Calculated properties

C$_{6}$H$_{4}$BO$_{2}$Cl (space group C2/c, No. 15); r2SCAN+rVV10; quadrupole coupling size (O) 7.96 MHz; highest NQR line (O) 2.39 MHz; field gradient Vzz (Cl) 21.4 ×10²¹ V/m²; field gradient's asymmetry (Cl) 0.26; quadrupole coupling size (Cl) 42.4 MHz; highest NQR line (Cl) 21.4 MHz
MgCrV(PO$_{4}$)$_{2}$F$_{2}$ (space group P1, No. 1); r2SCAN+U; quadrupole coupling size (Cr) 11.9 MHz; highest NQR line (Cr) 5.99 MHz; field gradient Vzz (V) -6.46 ×10²¹ V/m²; field gradient's asymmetry (V) 0.74; quadrupole coupling size (V) 8.13 MHz; highest NQR line (V) 1.64 MHz
K$_{4}$Au$_{2}$BiAs (space group Amm2, No. 38); r2SCAN+rVV10; quadrupole coupling size (As) 76.9 MHz; highest NQR line (As) 38.8 MHz
Nd$_{3}$B$_{2}$N$_{4}$ (space group Immm, No. 71); r²SCAN; quadrupole coupling size (N) 1.36 MHz; highest NQR line (N) 1.19 MHz
KNaSmNbO$_{5}$ (space group P4/nmm, No. 129); r²SCAN; quadrupole coupling size (Na) 1.87 MHz; highest NQR line (Na) 0.933 MHz; field gradient Vzz (Nb) 9.34 ×10²¹ V/m²; field gradient's asymmetry (Nb) 0.00; quadrupole coupling size (Nb) 72.3 MHz; highest NQR line (Nb) 12.0 MHz
LaMg$_{2}$Sb$_{2}$ (space group P$\bar{3}$m1, No. 164); r2SCAN+rVV10; quadrupole coupling size (Mg) 0.223 MHz; highest NQR line (Mg) 0.067 MHz; field gradient Vzz (Sb) -0.95 ×10²¹ V/m²; field gradient's asymmetry (Sb) 0.00; quadrupole coupling size (Sb) 12.4 MHz; highest NQR line (Sb) 3.73 MHz
ScPdGe (space group P$\bar{6}$m2, No. 187); r²SCAN; quadrupole coupling size (Pd) 186 MHz; highest NQR line (Pd) 55.8 MHz; field gradient Vzz (Ge) 13.0 ×10²¹ V/m²; field gradient's asymmetry (Ge) 0.00; quadrupole coupling size (Ge) 61.6 MHz; highest NQR line (Ge) 10.3 MHz
Hf$_{2}$ZrIr$_{3}$ (space group Cmmm, No. 65); r²SCAN; quadrupole coupling size (Zr) 16.6 MHz; highest NQR line (Zr) 4.78 MHz
Rb$_{3}$SrCa$_{2}$Cl$_{9}$ (space group P$\bar{3}$m1, No. 164); r2SCAN+rVV10; quadrupole coupling size (Ca) 0.114 MHz; highest NQR line (Ca) 0.024 MHz
K3Sc3NpS8 (space group R-3m); r2SCAN+rVV10; quadrupole coupling size (Sc) 2.28 MHz; highest NQR line (Sc) 0.461 MHz
Cs2Hg2ThS5 (space group P2/c); r2SCAN+rVV10; quadrupole coupling size (Th) 1044 MHz; highest NQR line (Th) 283 MHz
Sr$_{4}$GaSb$_{4}$ (space group P4$_{2}$/nmc, No. 137); r2SCAN+rVV10; quadrupole coupling size (Ga) 2.48 MHz; highest NQR line (Ga) 1.24 MHz; field gradient Vzz (Sb) 22.8 ×10²¹ V/m²; field gradient's asymmetry (Sb) 0.13; quadrupole coupling size (Sb) 299 MHz; highest NQR line (Sb) 89.3 MHz
CaLaPtAu (space group Amm2); r²SCAN; quadrupole coupling size (La) 13.0 MHz; highest NQR line (La) 2.49 MHz
NbIBr$_{3}$ (space group Immm, No. 71); r2SCAN+rVV10; quadrupole coupling size (I) 698 MHz; highest NQR line (I) 205 MHz
K$_{2}$CoCr$_{4}$O$_{14}$·2H$_{2}$O (space group P$\bar{1}$, No. 2); r2SCAN+U; quadrupole coupling size (Co) 98.6 MHz; highest NQR line (Co) 20.8 MHz
ScCrCl6 (space group C2); r2SCAN+U+rVV10; quadrupole coupling size (Cr) 1.01 MHz; highest NQR line (Cr) 0.526 MHz
Co$_{2}$Sc$_{2}$O$_{7}$ (space group I4$_{1}$/a, No. 88); r2SCAN+U; quadrupole coupling size (Sc) 27.2 MHz; highest NQR line (Sc) 5.79 MHz
ScTa$_{2}$S$_{4}$ (space group Imm2, No. 44); r²SCAN; quadrupole coupling size (Ta) 725 MHz; highest NQR line (Ta) 153 MHz
CsRbSnSe$_{3}$ (space group C2/m, No. 12); r2SCAN+rVV10; quadrupole coupling size (Rb) 5.12 MHz; highest NQR line (Rb) 2.85 MHz; field gradient Vzz (Sn) -12.9 ×10²¹ V/m²; field gradient's asymmetry (Sn) 0.82
CuAu$_{3}$GaAl (space group P2$_{1}$/m, No. 11); r²SCAN; quadrupole coupling size (Ga) 13.2 MHz; highest NQR line (Ga) 6.62 MHz; field gradient Vzz (Al) -1.71 ×10²¹ V/m²; field gradient's asymmetry (Al) 0.73; quadrupole coupling size (Al) 6.06 MHz; highest NQR line (Al) 1.68 MHz
InICl2 (space group P-1); r2SCAN+rVV10; quadrupole coupling size (I) 791 MHz; highest NQR line (I) 232 MHz
La$_{10}$RuAl$_{3}$ (space group P6$_{3}$/mmc, No. 194); r²SCAN; quadrupole coupling size (Al) 4.90 MHz; highest NQR line (Al) 1.40 MHz
CsSc$_{2}$F$_{7}$ (space group Cmmm, No. 65); r²SCAN; quadrupole coupling size (Sc) 13.3 MHz; highest NQR line (Sc) 2.86 MHz
La$_{3}$Pt$_{6}$Zn$_{2}$ (space group Im$\bar{3}$m, No. 229); r²SCAN; quadrupole coupling size (Zn) 32.6 MHz; highest NQR line (Zn) 9.79 MHz
Ba$_{2}$ZnCoO$_{2}$Te$_{2}$ (space group P3m1, No. 156); r2SCAN+rVV10; quadrupole coupling size (Co) 38.1 MHz; highest NQR line (Co) 8.12 MHz
Sr$_{2}$Pd$_{2}$Al$_{3}$ (space group C2/m, No. 12); r²SCAN; quadrupole coupling size (Pd) 140 MHz; highest NQR line (Pd) 39.4 MHz
CsNa$_{2}$SbBr$_{6}$ (space group R3, No. 146); r2SCAN+rVV10; quadrupole coupling size (Sb) 35.5 MHz; highest NQR line (Sb) 10.7 MHz
La$_{3}$In$_{3}$AlGe$_{2}$ (space group P$\bar{6}$2m, No. 189); r²SCAN; quadrupole coupling size (In) 97.4 MHz; highest NQR line (In) 16.2 MHz; field gradient Vzz (Al) 0.47 ×10²¹ V/m²; field gradient's asymmetry (Al) 0.00; quadrupole coupling size (Al) 1.65 MHz; highest NQR line (Al) 0.496 MHz
Na$_{3}$BeAlSi$_{2}$O$_{8}$ (space group P2$_{1}$2$_{1}$2, No. 18); r²SCAN; quadrupole coupling size (Al) 1.18 MHz; highest NQR line (Al) 0.354 MHz; field gradient Vzz (Si) 1.85 ×10²¹ V/m²; field gradient's asymmetry (Si) 0.91
Pd$_{2}$CuAg$_{6}$ (space group C2/m, No. 12); r²SCAN; quadrupole coupling size (Cu) 1.67 MHz; highest NQR line (Cu) 0.891 MHz
NaMnInCl6 (space group P42nm); r2SCAN+U+rVV10; quadrupole coupling size (Mn) 7.20 MHz; highest NQR line (Mn) 2.00 MHz; field gradient Vzz (In) -2.21 ×10²¹ V/m²; field gradient's asymmetry (In) 0.77; quadrupole coupling size (In) 41.2 MHz; highest NQR line (In) 6.53 MHz
AuScGeS$_{3}$ (space group Cmcm, No. 63); r²SCAN; quadrupole coupling size (Ge) 39.3 MHz; highest NQR line (Ge) 6.46 MHz